DFT results

Cs2O, (11-20) film, about 8 Å thick, with Rb for the outermost Cs
functional: HSE06@PBE
calculated bandgap: 1.64 eV